Crystal, Symmetry, System, experimental value, Theory, Remark, ρ(300 K) [micro-ohm cm]
TaWC, P3m1, -, -, r2SCAN, -, 12.0
Ni2Ga3, P-3m1, -, -, PBEsol, -, 7.1
rock-salt LaSb, Fm-3m, -, -, PBEsol, doubtful, 37.5
Al, -, -, "resistivity = 2.7 μΩ cm (fcc, bulk)", r2SCAN, -, 2.1
YPd2Si2, I4/mmm, -, -, PBEsol, -, 15.0
Cr3Si-type Nb3Rh, -, -, -, PBEsol, -, 48.6
L10 NiCu, -, -, -, PBEsol, -, 4.1
MAX-phase Ti2AlN, -, -, "resistivity = 34.3 μΩ cm (300 K, residual resistivity ratio 2.8)", r2SCAN, -, 18.2
MAX-phase Ti2CGe, -, +1% equibiaxial strain in (0001), "unstrained Ti2CGe (211 MAX phase, P63/mmc): resistivity = 30 μΩ cm (300 K)", PBEsol, -, 17.1
Ta2NbCN2, P3m1, -, -, r2SCAN, -, 21.8
Rb, Im-3m, -, "resistivity = 12.5 μΩ cm (bcc, 293.15 K)", PBEsol, -, 14.0
Ag2CuIn, I-4m2, -, -, PBEsol, -, 5.4
rock-salt ZrN, -, -, resistivity = 21 μΩ cm (fcc), r2SCAN, -, 14.6
WIr2Ag, P4/mmm, -, -, PBEsol, -, 15.3
fcc Ca, Fm-3m, -, resistivity = 3.43 μΩ cm (293 K), r2SCAN, -, 5.9
B2 RhAl, -, at 6 GPa, -, r2SCAN, -, 3.8
damiaoite (PtIn2), -, -, -, r2SCAN, -, 5.7
AlB2-type NbB2, -, "+2% strain along [11-20], no Poisson relaxation", unstrained NbB2 (P6/mmm): resistivity = 32 μΩ cm (300 K), PBEsol, -, 9.3
Au, -, -, "resistivity = 2.3 μΩ cm (fcc, 293 K)", r2SCAN, -, 2.9
LiPd, P-6m2, -, -, r2SCAN, -, 3.1
Ta2Co, I4/mcm, -, -, PBEsol, -, 39.5
W4Ti, R-3m, -, -, PBEsol, -, 5.7
MoW2, I4/mmm, -, -, PBEsol, -, 5.5
WMoGe, R3m, -, -, PBEsol, -, 59.7